Calculations on a neutral missing arsenic atom (site 3 of 5) in Ga₆PAs₅ in P3m1 (36-atom supercell, referenced to the pure elements) with SevenNet-l3i5+D3(BJ) (machine-learned potential) yield a formation energy of 2.62 eV.

Calculations on a neutral missing aluminum atom (6-fold site) in Ga₂Al₂GeO₈ in Cm (26-atom supercell, referenced to the pure elements) with revPBE (remark: doubtful: it includes the strain energy of another functional's geometry) yield a formation energy of 11.94 eV.

Calculations on a neutral missing oxygen atom (next to 2 Ti and 1 W) in NbWTi₂O₈ in Cmmm (24-atom supercell, referenced to the pure elements) with DFT-PBEsol yield a formation energy of 5.93 eV.

With MACE-MPA-0 (machine-learned potential), we obtain for neutral interstitial hydrogen in AgCu₃O₂ in R-3m (24-atom supercell, referenced to the pure elements) a formation energy of 0.40 eV.

With DFT-r2SCAN, we obtain for a neutral Sn vacancy (site 1 of 4) in Sn4SiGe3 in Pm (32-atom cell, from the pure elements) (remark: doubtful: it includes the strain energy of another functional's geometry) a formation energy of 2.99 eV.

Calculations on neutral interstitial hydrogen in trigonal Se in P3₂21 (27-atom supercell, referenced to the pure elements) with SevenNet-l3i5+D3(BJ) (machine-learned potential) yield a formation energy of 0.50 eV.

Calculations on a neutral missing germanium atom (site 4 of 6) in SnSi₅Ge₆ in Cm (36-atom supercell, referenced to the pure elements) with DFT-PBEsol yield a formation energy of 2.34 eV.

With r2SCAN+rVV10, we obtain for the neutral iodine self-interstitial in ordered RbO₃I₀.₅Br₀.₅ in R3m (30-atom supercell, referenced to the pure elements) (remark: doubtful: it includes the strain energy of another functional's geometry) a formation energy of 1.67 eV.

Calculations on a neutral cadmium-on-magnesium antisite in ordered Mg₀.₅Cd₀.₅Se₀.₂₅Te₀.₇₅ in Pmmm (32-atom supercell, referenced to the pure elements) with r2SCAN+D3(BJ)-ATM (remark: doubtful: it includes the strain energy of another functional's geometry) yield a formation energy of 1.27 eV.

Calculations on a neutral Cu interstitial in Al3BN4 in Cmc21 (32-atom cell, from the pure elements) with DFT (LDA) (remark: doubtful: it includes the strain energy of another functional's geometry) yield a formation energy of 5.99 eV.

With DFT-PBEsol, we obtain for a neutral missing niobium atom in ordered Na₀.₅Li₀.₅Ta₀.₅Nb₀.₅O₃ in R3 (40-atom supercell, referenced to the pure elements) a formation energy of 17.19 eV.

With PBE+D3(BJ), we obtain for a neutral missing tellurium atom in ordered Ta₀.₅Nb₀.₅STe in P-6m2 (24-atom supercell, referenced to the pure elements) a formation energy of 1.70 eV.

Calculations on a neutral missing ruthenium atom (next to 8 Al, 1 Cu and 5 Ru) in RuCuAl₂ in Amm2 (24-atom supercell, referenced to the pure elements) with DFT-PBE (remark: doubtful: it includes the strain energy of another functional's geometry) yield a formation energy of 1.59 eV.

Calculations on a neutral missing ruthenium atom in RuNiGe₄ in R-3m (24-atom supercell, referenced to the pure elements) with DFT-r2SCAN (remark: doubtful: it includes the strain energy of another functional's geometry) yield a formation energy of 0.96 eV.

With DFT-PBEsol, we obtain for a neutral Ti vacancy in TiTaO4 in Cmmm (24-atom cell, from the pure elements) a formation energy of 3.69 eV.

With PBEsol+D3(BJ), we obtain for a neutral F vacancy in rutile MgF2 in P42/mnm (24-atom cell, Mg-rich) (remark: doubtful: it includes the strain energy of another functional's geometry) a formation energy of 1.56 eV.

With PET-OMat-S+D3(BJ) (machine-learned potential), we obtain for a neutral missing indium atom (site 3 of 3) in ordered In₁.₅Al₀.₅O₃ in R3 (40-atom supercell, referenced to the pure elements) a formation energy of 8.28 eV.

With vdW-DF, we obtain for a neutral missing lithium atom (next to 6 Li and 4 N) in Li₁₆Nb₂N₈O in R-3 (27-atom supercell, referenced to the pure elements) a formation energy of 2.56 eV.

With MACE-MPA-0 (machine-learned potential), we obtain for a neutral missing arsenic atom (6-fold site) in a sheet of As₂Se₃ (selenium-rich, 30 atoms/cell) a formation energy of 0.68 eV.

With MACE-MPA-0 (machine-learned potential), we obtain for a neutral missing silicon atom (site 1 of 3) in Ti₂Si₃C₅ in P3m1 (30-atom supercell, referenced to the pure elements) a formation energy of 5.55 eV.

Calculations on a neutral missing phosphorus atom (site 1 of 3) in ordered In₀.₅Al₀.₅P₀.₅As₀.₅ in Pm (24-atom supercell, referenced to the pure elements) with MACE-MPA-0 (machine-learned potential) yield a formation energy of 2.82 eV.

With DFT-PBEsol, we obtain for a neutral tantalum-on-niobium antisite (site 2 of 2) in TiNb₂TaC₄ in P2/m (32-atom supercell, referenced to the pure elements) a formation energy of -0.14 eV.

Calculations on a neutral rhenium-on-molybdenum antisite in MoRe in R-3m (molybdenum-rich, 32 atoms/cell) with DFT-PBE yield a formation energy of -0.79 eV.

With DFT-PBEsol, we obtain for a neutral missing oxygen atom (next to 2 Ga and 1 In) in ordered In₀.₅GaAl₀.₅O₃ in Cm (30-atom supercell, referenced to the pure elements) a formation energy of 3.01 eV.

Calculations on a neutral missing sulfur atom in CuAlSSe in Cm (-2.25% biaxial strain in the (11-20) plane of the ordered structure, 36-atom supercell, referenced to the pure elements) with DFT-PBEsol (remark: doubtful: it includes the strain energy of another functional's geometry) yield a formation energy of 2.45 eV.

With PET-OMAD-S (machine-learned potential), we obtain for a neutral missing niobium atom in ordered Ta₀.₅Nb₀.₅SF₂ in P4/mmm (32-atom supercell, referenced to the pure elements) a formation energy of 1.79 eV.

Calculations on a neutral tantalum-on-cobalt antisite in ordered Ta₀.₅Nb₀.₅Co₂ in F-43m (24-atom supercell, referenced to the pure elements) with PET-OMat-S (machine-learned potential) yield a formation energy of 0.74 eV.

Calculations on a neutral P-on-As antisite in InGaPAs in C222 (under -2.4% of biaxial strain in the (110) plane (on the ordered crystal's own axes), 32-atom cell, from the pure elements) with PET-OMat-S (machine-learned potential) yield a formation energy of -0.15 eV.

Calculations on a neutral missing nitrogen atom (site 3 of 6) in ordered In₀.₅Sc₀.₅N in Cm (36-atom supercell, referenced to the pure elements) with PET-OMat-S (machine-learned potential) yield a formation energy of 1.83 eV.

Calculations on a neutral In vacancy in ScInO3 in R32 (40-atom cell, from the pure elements) with r2SCAN+rVV10 yield a formation energy of 9.19 eV.

Calculations on neutral interstitial oxygen in ordered SbTe₀.₅Se₀.₅ in P3m1 (36-atom supercell, referenced to the pure elements) with MACE-MPA-0+D3(BJ) (machine-learned potential) yield a formation energy of -0.83 eV.

Calculations on a neutral Ba-on-Sr antisite in BaSrF2I2 in Imma (24-atom cell, from the pure elements) with DFT (LDA) (remark: doubtful: it includes the strain energy of another functional's geometry) yield a formation energy of -0.17 eV.